Calculated properties

[scalar-relativistic PBE0] isolated neutral Na–Cs diatomic system, pair energy minus the sum of the isolated-atom energies, lowest state found (remark: not checked against measurements): interaction energy ΔE_int at 1.2 Å = 52.87 eV, interaction energy ΔE_int at 1.3 Å = 38.31 eV, interaction energy ΔE_int at 1.4 Å = 28.04 eV, interaction energy ΔE_int at 1.5 Å = 20.54 eV, interaction energy ΔE_int at 1.6 Å = 15.02 eV, interaction energy ΔE_int at 1.8 Å = 8.001 eV
[r2SCAN+rVV10] SiO2(101) surface in the α-cristobalite phase with a silanol number of 4.9 OH/nm² (single silanols), etch step (*O)3ZrF + HCl(g) → (*O)2ZrClF···*OH (HCl adding across the Zr-O back bond; Zr in place of the reacting Si atom), computational cell spanning 1.63 nm² in the surface plane: Zr-Cl distance at the transition state (a bond that the reaction forms) = 2.80 Å, O-H distance at the transition state (a bond that the reaction forms) = 1.49 Å, scissile Cl–H bond length in the transition structure = 1.39 angstrom